D022 TaPt₃; r²SCAN; density: 20.41 g/cm³; mean distance to the nearest neighbour: 2.785 Å; lattice constant a: 3.939 Å; lattice constant c: 8.037 Å; mean distance from the Pt site to its 12 nearest neighbours: 2.804 Å
GaBr₂I in P6₃/mmc, hexagonal; r²SCAN; density: 3.616 g/cm³; mean distance to the nearest neighbour: 2.828 Å; lattice constant a: 4.682 Å; lattice constant c: 17.24 Å; mean distance from the Ga site to its 6 nearest neighbours: 3.133 Å
Mg₂SiTe₃Se in Cm, monoclinic; r²SCAN; density: 3.902 g/cm³; mean distance to the nearest neighbour: 2.475 Å; lattice constant a: 9.327 Å; lattice constant b: 9.142 Å; lattice constant c: 7.026 Å; β of the conventional cell: 130.1 °
TiHfCN in P4mm, tetragonal; r²SCAN; density: 9.477 g/cm³; mean distance to the nearest neighbour: 2.187 Å; lattice constant a: 3.147 Å; lattice constant c: 8.928 Å; mean distance from the Hf site to its 6 nearest neighbours: 2.228 Å